Computed values

We ran DFT-r2SCAN on Ti₂Si₃As (Cmcm, orthorhombic) and found that its net magnetic moment μ is 0.00 μB/atom. When defect pyrochlore CsTaTeO₆ (Imma, orthorhombic) is calculated with DFT-HSE06, the theoretical energy gap is 4.06 eV. When silver tantalum oxide (AgTaO₃) (R3̄c, rhombohedral) is calculated with r2SCAN+U, the elastic shear modulus is 81 GPa and the Young's modulus of elasticity is 214 GPa. When the (110) surface of lithium lanthanum arsenide (Li₃LaAs₂) (Pmn2₁, orthorhombic) is calculated with DFT-r2SCAN, the ionisation energy is 3.56 eV.